DFT results

1. In2AlN3 (space group P3m1): DFT (PBEsol) V/N 13.8 Å^3/atom
2. Ta2CN (space group No. 156): PET-OMAD-S (machine-learned potential) ΔH_f -0.46 eV atom⁻¹
3. NiAuSn8 (space group No. 21), under biaxial strain of +1.2% in the (100) plane: DFT (PBEsol) density of states N(E) averaged over approximately E_F ± 0.2 eV 0.404 states/eV per atom, E_strained − E_unstrained 2.610 meV per atom, average in-plane stress (tensile positive) 1.417 GPa
4. GeSi9 (space group No. 160): MS2 (remark: doubtful: it includes the strain energy of another functional's geometry) ΔH_f 0.02 eV atom⁻¹